Q: What does HSE06 give for In₃AlSb₄(101) (I-42m) (top layer Sb, then In, from the bulk band edges)?
A: The EA is 3.9 eV.

Task: estimate the r²SCAN+U result for Na₃Mn₂SbO₆(010) (C2/m) (top layer NaMn, then 2 O, from the bulk band edges).
Answer: EA 2.1 eV

Task: estimate the r²SCAN+rVV10 result for Cs₂IrCl₆(110) (Fm-3m) (top layer 2 Cl, then Cs₂IrCl₂, from the bulk band edges).
Answer: EA 6.1 eV

Q: What does HSE06 give for MgNb₂S₄(010) (Pnnm) (top layer a half-occupied layer of Mg, then 2 S, from the bulk band edges)?
A: The EA is 1.5 eV.